Computed values

one-shot HSE06 on r2SCAN+rVV10 orbitals and geometries predicts that an unsupported 6-cation-layer Hf0.5Zr0.5O2 (001) slab cleaved from the monoclinic P21/c phase (alternate Hf and Zr planes, 2×1 cell, no passivation, 1 Sr for Hf and 1 V_O per 53 Å² of cell area, dopants in the topmost cation layer of the face with the lower vacuum level before doping) (remark: not checked against measurements; includes a lasting rearrangement of the host) has a doping reaction energy (reactant: rock-salt SrO, by-product: monoclinic HfO2) of -1.229 eV per Sr.